Simulation summary

| formula | symmetry | method | result |
|---|---|---|---|
| Cu6AmO8Cl | #225 | r²SCAN+U | mean Bader charge (Cu) 1.19 e; mean Bader charge (Am) 2.41 e; mean Bader charge (Cl) -0.78 e; mean Bader charge (O) -1.10 e |
| Sc2HfFe | #62 | r2SCAN meta-GGA | mean Bader charge (Sc) 1.27 e; mean Bader charge (Hf) -0.01 e; mean Bader charge (Fe) -2.52 e |
| Ba3V2N4 | #74 | r2SCAN meta-GGA | mean Bader charge (Ba) 0.95 e; mean Bader charge (V) 1.72 e; mean Bader charge (N) -1.57 e |
| LiVCl3 | C2/m | r²SCAN+U | mean Bader charge (Li) 0.90 e; mean Bader charge (V) 1.46 e; mean Bader charge (Cl) -0.79 e |
| Y2RuIr3Si4 | #115 | r2SCAN meta-GGA | mean Bader charge (Y) 1.82 e; mean Bader charge (Ru) -0.95 e; mean Bader charge (Ir) -2.27 e; mean Bader charge (Si) 1.03 e |
| BaZn3Ga4 | #123 | r2SCAN meta-GGA | mean Bader charge (Ba) 1.20 e; mean Bader charge (Zn) -0.26 e; mean Bader charge (Ga) -0.11 e |
| AlCrWO6 | #163 | r²SCAN+U | mean Bader charge (Al) 2.59 e; mean Bader charge (Cr) 1.98 e; mean Bader charge (W) 3.21 e; mean Bader charge (O) -1.30 e |
| Y2Pt4AgGa3 | #115 | r2SCAN meta-GGA | mean Bader charge (Y) 1.86 e; mean Bader charge (Pt) -1.21 e; mean Bader charge (Ag) -0.15 e; mean Bader charge (Ga) 0.42 e |
| V2Ir3Pt3 | #6 | r2SCAN meta-GGA | mean Bader charge (V) 1.41 e; mean Bader charge (Ir) -0.40 e; mean Bader charge (Pt) -0.54 e |
| β-oxalic acid (C2H2O4) | - | r²SCAN+rVV10 | mean Bader charge (C) 1.77 e; mean Bader charge (H) 0.66 e; mean Bader charge (O) -1.22 e |
| MgZn2Al6 | #12 | r2SCAN meta-GGA | mean Bader charge (Mg) 1.55 e; mean Bader charge (Zn) -0.69 e; mean Bader charge (Al) -0.03 e |
| La2Ir4AuSb3 | #115 | r2SCAN meta-GGA | mean Bader charge (La) 1.65 e; mean Bader charge (Ir) -0.98 e; mean Bader charge (Au) -0.47 e; mean Bader charge (Sb) 0.36 e |
| KSc(SeO4)2 | #12 | r2SCAN meta-GGA | mean Bader charge (K) 0.91 e; mean Bader charge (Sc) 2.21 e; mean Bader charge (Se) 3.03 e; mean Bader charge (O) -1.15 e |
| BaPt2Ge | Pmmn | r2SCAN meta-GGA | mean Bader charge (Ba) 1.34 e; mean Bader charge (Pt) -0.83 e; mean Bader charge (Ge) 0.33 e |
| LaScSe2 | #166 | r2SCAN meta-GGA | mean Bader charge (La) 1.42 e; mean Bader charge (Sc) 1.63 e; mean Bader charge (Se) -1.53 e |
| Mn9Fe4Ga11 | Cmmm | r2SCAN meta-GGA | mean Bader charge (Mn) 0.35 e; mean Bader charge (Fe) -0.03 e; mean Bader charge (Ga) -0.27 e |
| Mg3FeO4 | #11 | r²SCAN+U | mean Bader charge (Mg) 1.74 e; mean Bader charge (Fe) 1.40 e; mean Bader charge (O) -1.66 e |
| Sc5Si4 | #62 | r2SCAN meta-GGA | mean Bader charge (Sc) 1.47 e; mean Bader charge (Si) -1.84 e |
| WPd9Cu2 | #123 | r2SCAN meta-GGA | mean Bader charge (W) 1.19 e; mean Bader charge (Pd) -0.19 e; mean Bader charge (Cu) 0.28 e |
| C28H24O4 | #2 | r²SCAN+rVV10 | mean Bader charge (C) 0.11 e; mean Bader charge (H) 0.06 e; mean Bader charge (O) -1.17 e |
| Ta2IrAu | P4/mmm | r2SCAN meta-GGA | mean Bader charge (Ta) 1.15 e; mean Bader charge (Ir) -1.29 e; mean Bader charge (Au) -1.00 e |
| CaMg2PtAl3Ge2 | #38 | r2SCAN meta-GGA | mean Bader charge (Ca) 1.31 e; mean Bader charge (Mg) 1.61 e; mean Bader charge (Pt) -4.15 e; mean Bader charge (Al) 1.52 e; mean Bader charge (Ge) -2.47 e |
| CaSb4Te7 | #164 | r²SCAN+rVV10 | mean Bader charge (Ca) 1.43 e; mean Bader charge (Sb) 0.64 e; mean Bader charge (Te) -0.57 e |
| BaCuGa | #2 | r²SCAN+rVV10 | mean Bader charge (Ba) 0.94 e; mean Bader charge (Cu) -0.42 e; mean Bader charge (Ga) -0.52 e |